Calculated properties

With PBEsol+DMFT, we obtain for a neutral Ar interstitial in CaMnF6 [P312] (24-atom cell) a largest lasting moment of a d shell in the paramagnet of 2.945 μB and a largest instantaneous moment of a d shell of 3.094 μB. With PBEsol+DMFT, we obtain for Hf substituting for Al in inverse Heusler Mn2CoAl [F-43m] (1 in 8) a largest lasting moment of a d shell in the paramagnet of 2.553 μB and a largest instantaneous moment of a d shell of 2.970 μB. Calculations on Zr3CrAl2C2 [P3m1, #156] with PBEsol+DMFT yield a largest lasting moment of a d shell in the paramagnet of 1.057 μB and a largest instantaneous moment of a d shell of 2.253 μB. With PBEsol+DMFT, we obtain for MnIrPtGa [I-4m2] a largest lasting moment of a d shell in the paramagnet of 3.739 μB and a largest instantaneous moment of a d shell of 3.875 μB. Calculations on the point defect Sb_Si in diiron silicide [P-3m1, #164] (doped with 16.7% antimony) with PBEsol+DMFT yield a largest lasting moment of a d shell in the paramagnet of 2.323 μB and a largest instantaneous moment of a d shell of 2.583 μB. Calculations on V2Al [I4/mmm, #139] with PBEsol+DMFT yield a largest lasting moment of a d shell in the paramagnet of 0.313 μB, a largest instantaneous moment of a d shell of 1.916 μB and a mass enhancement of the quasiparticles of 1.365. With PBEsol+DMFT, we obtain for MnFe2Al [I4/mmm, #139] a largest lasting moment of a d shell in the paramagnet of 2.336 μB and a largest instantaneous moment of a d shell of 2.793 μB. With PBEsol+DMFT, we obtain for the (001) nickel metasilicate surface [C2/c, #15] (9.7 Å slab) a largest lasting moment of a d shell in the paramagnet of 1.907 μB and a largest instantaneous moment of a d shell of 1.932 μB. Calculations on ZrVSi2O7 [C2] with PBEsol+DMFT yield a largest lasting moment of a d shell in the paramagnet of 2.929 μB and a largest instantaneous moment of a d shell of 3.004 μB. Calculations on CoZnSb [F-43m, #216] with PBEsol+DMFT yield a largest lasting moment of a d shell in the paramagnet of 0.207 μB and a largest instantaneous moment of a d shell of 1.329 μB. With PBEsol+DMFT, we obtain for MnAl12 [Im-3] a largest lasting moment of a d shell in the paramagnet of 0.233 μB and a largest instantaneous moment of a d shell of 1.952 μB. Calculations on the point defect Zr_Ti in Ti2Zn5Sn [Pbam, #55] (1/8 substitution) with PBEsol+DMFT yield a largest lasting moment of a d shell in the paramagnet of 0.233 μB and a largest instantaneous moment of a d shell of 1.767 μB. With PBEsol+DMFT, we obtain for Ba2CuZnO4 [P4/mmm, #123] a largest lasting moment of a d shell in the paramagnet of 0.466 μB and a largest instantaneous moment of a d shell of 0.855 μB. Calculations on the point defect Nb_Ta in HfZrTaS6 [P3m1, #156] (1/4 substitution) with PBEsol+DMFT yield a largest lasting moment of a d shell in the paramagnet of 0.409 μB and a largest instantaneous moment of a d shell of 1.736 μB. Calculations on the (010) FePt3Ga surface [C2/c, #15] (7.2 Å slab) with PBEsol+DMFT yield a largest lasting moment of a d shell in the paramagnet of 2.878 μB and a largest instantaneous moment of a d shell of 3.011 μB. With PBEsol+DMFT, we obtain for Mn3CuAl4 [P4/mmm, #123] a largest lasting moment of a d shell in the paramagnet of 2.262 μB and a largest instantaneous moment of a d shell of 2.761 μB. With PBEsol+DMFT, we obtain for ZrMn3In6 [Pm, #6] a largest lasting moment of a d shell in the paramagnet of 3.658 μB and a largest instantaneous moment of a d shell of 3.775 μB. Calculations on the (100) CaCo2Si2 surface [I4/mmm, #139] (5.8 Å slab) with PBEsol+DMFT yield a largest lasting moment of a d shell in the paramagnet of 0.347 μB, a largest instantaneous moment of a d shell of 1.370 μB and a mass enhancement of the quasiparticles of 1.470. With PBEsol+DMFT, we obtain for the (11-20) surface of CsInVCl6 [P312] (6.5 Å film) (remark: not the ground state) a largest lasting moment of a d shell in the paramagnet of 2.951 μB and a largest instantaneous moment of a d shell of 3.028 μB. With PBEsol+DMFT, we obtain for MnCo3 [P-6m2, #187] a largest lasting moment of a d shell in the paramagnet of 0.564 μB, a largest instantaneous moment of a d shell of 2.121 μB and a mass enhancement of the quasiparticles of 1.736. Calculations on a 2D form of Nb2CSe2 [P-3m1, #164] (1L) with PBEsol+DMFT yield a largest lasting moment of a d shell in the paramagnet of 0.000 μB, a largest instantaneous moment of a d shell of 1.672 μB and a mass enhancement of the quasiparticles of 1.055. With PBEsol+DMFT, we obtain for MnPt5As [P4/mmm, #123] a largest lasting moment of a d shell in the paramagnet of 4.093 μB and a largest instantaneous moment of a d shell of 4.179 μB. With PBEsol+DMFT, we obtain for the (010) LaNiO3 surface [C2/c, #15] (10.9 Å slab) a largest lasting moment of a d shell in the paramagnet of 0.737 μB, a largest instantaneous moment of a d shell of 1.356 μB and a mass enhancement of the quasiparticles of 4.009. With PBEsol+DMFT, we obtain for DyNiIn2 [Cmcm] a largest lasting moment of a d shell in the paramagnet of 0.032 μB, a largest instantaneous moment of a d shell of 0.983 μB and a mass enhancement of the quasiparticles of 1.068.